Calculated properties

crystal	space group	case	functional	remark	result
bare (010) face of beta-phase Ga$_{2}$O$_{3}$	-	reaction Ga(SCH3)* + CH3SH(g) → Ga(SCH3)2* + H* (on O) at a top Ga atom (originally bonded to 3 O), 1.37 nm² cell	r2SCAN+rVV10	not checked against measurements; a state may be metastable; the surface is metastable, as it has a lower form	reaction energy for uptake of the ligand -2.73 eV
4H-silicon carbide	-	pair made of the H interstitial and a vanadium atom occupying a Si lattice site, 4H polytype, charge -1, spin 1/2, on the hexagonal site of Si, about Cs symmetry, nucleus: V with 1 H at 1.66 Å and 4 C at 1.97 to 2.07 Å, part of the defect and with the most spin	r2SCAN on HSE06 geometries	not checked against measurements; the sign means little, as η is near 1	C$_{Q}$(⁵¹V) 9.66 MHz
reaction Zr(N(CH3)2)3Cp(g) + 2 [AlI3]2(g) + 13/2 H2(g) → ZrAl3(s) + AlHI2(g) + 3 CH3NCH2(g) + 5/2 C2H4(g) + 10 HI(g)	-	-	optB88-vdW//rev-vdW-DF2	this method missed its lab check, putting depositions too far uphill	ΔE$_{elec}$ of reaction 16.39 eV; ΔG at 200 °C with each gas at 1 bar 10.38 eV; ΔG at 300 °C with each gas at 1 bar 9.24 eV; ΔG at 400 °C with each gas at 1 bar 8.13 eV
amorphous In-Ga-Zn oxide (In:Ga:Zn = 2:1:3)	-	Zn atom (bonded to 5 O; to 4 O without the defect; 2.41 Å from the defect) at interstitial H (charge +1; as a hydroxyl; nearest metals Ga at 2.2 Å, Zn at 2.4 Å, Zn at 2.6 Å, Ga at 2.9 Å and In at 2.9 Å)	r2SCAN meta-GGA	not checked against measurements; a learned potential made the glass; without the cell's charged background, about 0.2 eV higher per unit of positive charge; with the core hole its sign may differ	initial-state ΔBE(Zn 1s) vs. the Zn mean in the defect-free film 0.23 eV; defect-induced initial-state shift in the Zn 1s binding energy of the same atom 0.24 eV
reaction SiH$_{3}$Cl* → SiH$_{3}$* + Cl* on Si-terminated NbSi$_{2}$(10-12) precovered with 7.8 CH$_{3}$ per nm²	-	1.53 nm² cell	optB88-vdW//rev-vdW-DF2	the same calculation in rev-vdW-DF2 missed its lab check on clean surfaces' barriers; the barrier may be too high, as the path starts above the reactants' lowest state; the surface itself rearranges; the layer rearranges into a higher form than its reference, and a lower one may exist; may include a further rebuilding of the surface; the barrier may be too low, as DFT didn't follow the whole path	E$_{a}$,app (from the gas-phase reactant) 0.62 eV; difference in gas-referenced transition-state energy between the covered and clean surfaces (covered − clean) 1.19 eV
bare Co(0001) slab	-	C atom (bonded to H and 2 C) of intact adsorbed PhSH, coverage 1.19 per nm²	r2SCAN+rVV10	at best metastable, as a reacted form is lower	C–H bond length 1.09 angstrom; interatomic distance between bonded C atoms 1.44 angstrom; z coordinate relative to the highest non-hydrogen atom of the slab without adsorbate 2.1 angstrom
thermal, non-plasma ALD of ruthenium films on Ru(10-15) from the amidinate Ru(Me-amd)2(CO)$_{2}$, O$_{3}$ and H$_{2}$ in sequence	-	doses: 10 Pa for 2 s then 100 Pa for 10 s then 100 Pa for 10 s, with 5 s purges, Me-amd: N,N'-dimethylacetamidinate	a mean-field microkinetic model on RPBE//rev-vdW-DF2 (worse than guessing on published processes)	this model missed its lab check; every site acts as a step edge in the model; the precursor already loosens a ligand as it lands; the model has no sink for the precursor's carbon, so any that stays limits growth; self-limited growth; growth that counts as self-limited may still rise with the dose	net Ru GPC at 200 °C 19 atoms/nm²
lone Ru adatom on the Bi-alloyed Ta(110) surface, with Bi in 25% of top-layer sites	-	-	r2SCAN+rVV10	the adatom is metastable, as it's lower once it enters or rearranges the surface; probably depends on the cell's size; the added element's arrangement is assumed	energy change upon incorporation by exchange with a surface atom -1.823 eV
Zn and Ti co-doped wurtzite Al$_{0.67}$Sc$_{0.33}$N (2.08% and 2.08% of cation sites, respectively)	-	stress-free, one quasi-random Al30Sc16TiZnN48 cell	HSE06 on r2SCAN+rVV10 geometries	this method missed its lab check	calculated E$_{gap}$ (counting any defect levels) 4.04 eV
α-cristobalite SiO$_{2}$(101) slab with single (Q3) silanols at a coverage of 4.9 nm⁻²	-	C atom (in C4H10AlO3; bonded to 3 H and C; one of 2 alike) of the adsorbed product of the step O-AlEt2* + O3 → O-AlEt(OOOEt)* (earlier: AlEt3 monomer binds at O-H and loses Et as C2H6), coverage 0.61 per nm²	r2SCAN ΔSCF on r2SCAN+rVV10 geometries	not checked against measurements; the product may have lower forms	C 1s CLS (zero at C attached to 3 H and C in gas-phase AlEt3) -0.45 eV; initial-state contribution to the C 1s core-level shift relative to C bonded to 3 H and C in gaseous AlEt3 0.08 eV; final-state (screening) contribution to the C 1s binding-energy shift relative to C bonded to 3 H and C in gaseous AlEt3 -0.53 eV
hydroxylated m-HfO$_{2}$(-111) with terminal and bridging OH coverages of 2.3 and 2.3 nm⁻²	-	Hf atom (bonded to 4 O, and to 2 O of the surface) of intact adsorbed Hf(OtBu)4, coverage 0.57 per nm²	HSE06 ΔSCF on r2SCAN+rVV10 geometries	its lab check passed, but had no case like this; less sure for a transition metal in a compound	ΔBE(Hf 4f7/2) vs. the substrate peak 0.08 eV
single Re adatom on diamond(111):H with every top C atom bearing one H	-	-	rev-vdW-DF2	the same calculation in r2SCAN+rVV10 missed its lab check on barriers; it may desorb before it hops; the adatom is metastable, as it's lower once it enters or rearranges the surface; it may sink or react before it hops; it has partly or wholly broken a bond of the surface; assumes that the spin changes freely along the path	minimum activation energy for surface diffusion by hopping 0.863 eV
bare monoclinic WO3(001)	-	ordered monolayer of the phosphonic acid C7H9O3P (R-PO(OH)2 → RPO3H* + H*, R = benzyl, H* on a surface anion), 1.84 molecules per nm², 1 per cell	rev-vdW-DF2	not checked against measurements; protons moved, so the layer isn't quite the equation's product	reaction energy per molecule relative to the uncoated surface and gas-phase molecules (negative = favorable) -2.25 eV; monolayer formation energy per unit area from the uncoated surface and the gas (negative if favourable) -4.2 eV/nm²
Re substituting for Sn in free-standing monolayer 1T-SnS$_{2}$	-	-	HSE06 hybrid DFT	such sites, shapes and spins missed their lab check	total spin magnetisation (q = -2) 1 μB; shortest Re–S bond length, charge state -2 2.39 angstrom; Bader charge on Re (q = -2) 1.25 e
surface step SiH$_{3}$N(CH$_{3}$)$_{2}$* → N(CH$_{3}$)$_{2}$* + SiH$_{3}$* on Si-terminated C54-TiSi$_{2}$(111) with a preadsorbed Ti coverage of 17.6 nm⁻²	-	1.36 nm² cell	rev-vdW-DF2	this method missed its lab check on clean surfaces' barriers; the program warned about an electronic state; the clean surface's value is doubtful	difference in gas-referenced transition-state energy between the covered and clean surfaces (covered − clean) -1.84 eV
wurtzite gallium(III) nitride	P6$_{3}$mc, #186	Mn$_{\mathrm{Ga}}$–Li$_{\mathrm{Ga}}$ center, charge 0, Cs symmetry, local vibrational mode: the highest of 7, mostly of atoms other than the defect's Li	PBEsol at r2SCAN's lattice	-	vibrational frequency in the harmonic approximation 787 cm^-1
Cu at the coincidence interface between Ir(111) and bilayer graphene	-	one solute atom per 0.83 nm², matched at 13:16 surface cells, rotated by 13.9°, graphene strained by -0.5% and -0.5%	RPBE+D4	not checked against measurements; an idealized interface, with no sites tried inside the graphene	segregation energy at the most stable site, relative to a substitutional site in bulk Ir (negative = favorable segregation) -0.48 eV
α-Al$_{2}$O$_{3}$(0001) bearing 15.3 bridging OH per nm² (hydroxylated)	-	reaction O-H* + InEt3 → O-InEt2* + C2H6 (first ligand exchange), 1.37 nm² cell	transition-state theory on rev-vdW-DF2//r2SCAN+rVV10	r2SCAN+rVV10 missed its lab check on barriers	log10(k/s⁻¹) from the adsorbed state at 100 °C 0.8; log10(k/s⁻¹) from the adsorbed state at 200 °C 3.3; log10(k/s⁻¹) from the adsorbed state at 300 °C 5.0; log10(k/s⁻¹) from the adsorbed state at 400 °C 6.1
adsorbate-free Ni(111) surface	-	ordered monolayer of the phosphonic acid C8H19O3P (R-PO(OH)2 → RPO3H* + ½ H2, R = octyl), 3.21 molecules per nm², 1 per cell	optB88-vdW on rev-vdW-DF2 geometries	not checked against measurements; noisy by about 0.05 eV	work function of the unfunctionalized surface 5.38 eV
nitrogen substituting for oxygen near the interface of amorphous HfO$_{2}$ on amorphous InGaZn$_{4}$O$_{7}$	-	4.0 Å into the amorphous InGaZn4O7 from interface 2, at a site bonded to 1 Ga + 2 Zn	TASK	one site in one model; a metastable level in HSE06; the glass itself may hold the carrier; not converged with the cell's size; the same calculation in HSE06 missed its lab check	Fermi level above the amorphous InGaZn$_{4}$O$_{7}$ VBM at which charge states +3 and +2 have equal formation energy 0.67 eV
the reaction Cu(P(CH3)3)(acac)* → Cu(acac)* + P(CH3)3* on Al-terminated θ-CuAl2(001) precovered with 16.4 H per nm²	-	1.83 nm² cell, acac: acetylacetonate	RPBE//rev-vdW-DF2	the saddle has no imaginary mode on a rigid slab; the surface itself rearranges; the layer rearranges into a higher form than its reference, and a lower one may exist; may include a further rebuilding of the surface; the clean surface's value is doubtful	difference in gas-referenced transition-state energy between the covered and clean surfaces (covered − clean) 2.78 eV
zincblende gallium(III) arsenide	-	Si$_{\mathrm{Ga}}$–C$_{\mathrm{As}}$ center, in its lowest form at each charge	DD-r2SCAN	-	relaxation volume ΔV$_{rel}$ of the 0 charge state -32.2 Å³; slope of the defect formation energy versus biaxial strain in the (001) plane (tensile positive) for charge state 0 172 meV/%; strain derivative of the defect formation energy for uniaxial stress along [110] (tensile strain positive), charge state 0, minimum over defect orientations 79 meV/%; rate of change of the formation energy with uniaxial-stress tensile strain along [110], q = 0, highest value over orientations 90 meV/%
sphalerite-type cadmium telluride	-	Mg$_{\mathrm{i}}$, with the pure elements as reservoirs	rev-vdW-DF2 with HSE06 band edges	a lower state may be missing; not checked against measurements	defect formation energy at mid-gap -0.19 eV; favoured charge state with the Fermi energy at the middle of the band gap 2 e
gas-phase dissociation La(OH)(OEt)2 → La(OH)(OEt) + OEt	-	-	ωB97M-V//ωB97X-D3(BJ)	not checked against measurements; a structure keeps a stray imaginary mode	BDE(0 K) 4.65 eV